DFT results

Task: estimate the r2SCAN+rVV10 result for the point defect V_Zr^{0} in zirconium niobium nickel phosphide (ZrNbNiP) [P21/m] (32-site supercell, all Δμ = 0 relative to the elemental phases) (remark: doubtful: it includes the strain energy of another functional's geometry).
Answer: formation energy 4.40 eV

Task: estimate the DFT (PBEsol) result for the point defect Ge_Ga (12-fold site) in intermetallic HfIrGa5 [P4/mmm] (doped with 10% germanium).
Answer: density of states within about 0.4 eV of the Fermi energy 0.368 states/eV per atom

Task: estimate the r2SCAN+rVV10 result for K2Na2PdPtAs4 [C2/m] (remark: doubtful: it includes the strain energy of another functional's geometry).
Answer: mixing enthalpy with respect to Cmcm KNaPdAs2 and Cmcm KNaPtAs2 -3.195 meV/atom

Task: estimate the r2SCAN+rVV10+SOC result for the point defect V_Cu^{0} in Y2ScNiCu2Al3 [Amm2] (36-site supercell, all Δμ = 0 relative to the elemental phases) (remark: doubtful: it includes the strain energy of another functional's geometry).
Answer: formation energy 1.01 eV

Q: What does hybrid DFT (HSE06) give for a neutral Fe-on-Y antisite in LaY2Fe9 [R-3m] (36-atom cell)?
A: The density of states within about 0.4 eV of the Fermi energy is 0.564 states/eV per atom, the degree of spin polarisation around EF is -55.24 %, the total magnetic moment per cell is 64.65 μ_B and the largest single-site spin moment (m_max) is 3.149 μ_B.

Q: What does DFT (PBEsol) give for a (10-10) slab of nickel rhodium fluoride (NiRhF6) [R-3] (5.7 Å thick film)?
A: The net magnetization is 0.37 μ_B/atom.

Q: What does MACE-MPA-0 (machine-learned potential) give for BaSr2FeSn2O9 [P-3m1] (remark: doubtful: the cell and its end members may not have kept one structure)?
A: The mixing enthalpy with respect to P-3m1 Sr3FeSn2O9 and P-3m1 Ba3FeSn2O9 is 2.507 meV/atom.

Q: What does AM05 give for intermetallic PtCuZn3 [C2/c]?
A: The density of states within about 0.2 eV of the Fermi energy is 0.301 states/eV per atom.

Q: What does r2SCAN+rVV10 give for a two-dimensional (2D) nanosheet of Sn2SSe [Pmc21] (3 monolayers)?
A: The cleavage energy Ecl is 0.51 J/m².

Task: estimate the MACE-MPA-0 (machine-learned potential) result for the (110) surface of B2 ScZn [Pm-3m] (9.3 Å film).
Answer: surface energy σ 1.30 J/m²

Task: estimate the r2SCAN+D3(BJ) result for the point defect N_O (site 2 of 5) in yttrium vanadium oxide (Y2VO5) [C2/c] (1-in-20 replacement).
Answer: substitution energy E_sub 2.62 eV

Q: What does hybrid DFT (HSE06) give for the point defect Sb_W (next to 6 Se) in W3MoSe3Te5 [P3m1] (1-in-9 replacement)?
A: The calculated E_LUMO − E_HOMO is 0.000 eV.